DFT results

* monoclinic HfO2 (-111) surface after fluorination (18.3 × 10¹⁴ F atoms/cm²), Cl atom (bonded to Al; one of 2 alike) of intact adsorbed AlCl3, coverage = 0.76/nm2: r²SCAN on r²SCAN+rVV10 geometries (remark: the surface is metastable, as it has a lower form; a bond of the surface opens) Bader charge of Cl (ground state) -0.78 e, Bader charge of Cl (with the core hole, counting its charge) 0.06 e, adsorbate's gain of Bader electrons with the core hole (which overstates the charge transfer) 0.09
* monoclinic Hf0.5Zr0.5O2, space group P21/c, doped with praseodymium (12.5% of cation sites) and containing 3.12% compensating oxygen vacancies, σ = 0, single SQS configuration, Hf14Zr14Pr4O62: DFT-LDA (remark: not checked against measurements; 4f levels left out) theoretical band gap (counting any defect levels) 3.61 eV
* a 2-atom Sn cluster on 4H-SiC(0001), with one H on each top Si atom, lowest flat-lying form: r²SCAN+rVV10 shortest Sn-Sn distance within the cluster 2.76 Å, shortest distance to a surface H atom 2.70 Å, net Bader charge on the cluster 0.05 e, net Hirshfeld spin moment on the cluster 1.8 μB, adhesion energy against the free cluster frozen in this shape (positive if bound) 0.31 eV
* gaseous Mo(CO)5(PMe3), name: pentacarbonyl(trimethylphosphine)molybdenum: B2GP-PLYP-D3(BJ)//ωB97X-D3(BJ) (remark: not checked against measurements) adiabatic electron affinity (the anion is in loosely held pieces) -0.02 eV, anion vertical detachment energy (the anion is in loosely held pieces) 2.19 eV